First-principles data

tantalum titanium phosphide (TaTiP2) (space group Pc, #7); r2SCAN meta-GGA; formation energy -1.05 eV/atom
ZrTiS4 (space group C2/m); DD-PBE0; calculated widest gap near the Fermi level 0.797 eV; calculated gap between filled and empty levels 0.797 eV
Ti4Nb2CN5 (space group C2/m), (100) surface, 9.1 Å film; r²SCAN+D3(BJ) (remark: doubtful: it includes the strain energy of another functional's geometry); surface energy 3.17 J/m2
intermetallic Nb2MoCo (space group P4/mmm, #123), (110) surface, 8.9 Å film; SCAN+rVV10; density of states within about 0.2 eV of the Fermi level 0.803 states/eV per atom; spin polarisation near the Fermi level -1.63 %; largest spin moment on one atom 1.599 μB
Ca2AgCu4As3 (space group P-4m2); AM05; density of states within about 0.4 eV of the Fermi level 0.299 states/eV per atom
intermetallic Mg2PtPd3 (space group Cmmm, #65); r²SCAN+SOC; density of states within about 0.2 eV of the Fermi level 0.431 states/eV per atom
francium indium oxide (FrInO2) (space group I-42d, #122), (110) surface, 15.7 Å film; HSE06 hybrid DFT; ionization energy 5.25 eV
YHBrI (space group P6_3mc, #186), 2D sheet, 3 layers; r²SCAN+D3(BJ); cleavage energy 0.25 J/m2